Computed values

tantalum metal (Ta) in Im-3m, H diffusing interstitially, highest saddle point along the three-dimensional migration path, H with 5 Ta in its first coordination shell
functional: DFT (r2SCAN)
d_min(H-Ta): 1.86 Å
distance from H to the nearest ideal Ta lattice site: 1.73 Å
hydrogen hopping distance: 1.17 Å

ditantalum nitride (Ta2N) in P-31m, interstitial H atom, most stable position, H coordination: 6 Ta + 2 N
functional: DFT (r2SCAN)
d_min(H-Ta): 2.17 Å
d_min(H-N): 2.49 Å
distance from H to the nearest ideal Ta lattice site: 2.16 Å